Simulation summary

compound; space group; system; theory; remark; E_vac − E_VBM [eV]
Mg2BeCd2Te5; R3m; (11-20) surface, 4.5 Å film; PBE; -; 5.76
orthorhombic Ga2AlP2As; Imm2; (010)-oriented surface, 3.9 Å thick film; PBE; -; 5.57
monoclinic BaPI; Cc; (010)-oriented surface, 12.7 Å thick film; r2SCAN; doubtful: the cells may differ in a second way, such as a distortion that only some of them made, so their differences needn't come from the stated change; 3.97
ordered GaP0.5As0.5; -; film with its surfaces parallel to the (100) planes, ~8 Å thick ({11-20} of the parent hexagonal lattice), outermost As replaced by N; revPBE; -; 5.30